DFT results

Q: What does DFT (r2SCAN) give for a Ga atom (bonded to 4 O; 3.16 Å from the defect) at interstitial H (charge +1; as a hydroxyl; nearest metals Zn at 2.4 Å, In at 2.5 Å, Zn at 2.8 Å, Zn at 2.9 Å and Ga at 3.2 Å) in amorphous InGaZnO4 of low density (4.75 g/cm³) (remark: not checked against measurements; a learned potential made the glass; includes a lasting rearrangement of the glass; without the cell's charged background, about 0.2 eV higher per unit of positive charge; with the core hole its sign may differ)?
A: The initial-state Ga 1s core-level binding energy shift relative to the Ga average in the defect-free film is -0.08 eV and the initial-state Ga 1s core-level shift (CLS) from the same atom's binding energy in the pristine structure is -0.17 eV.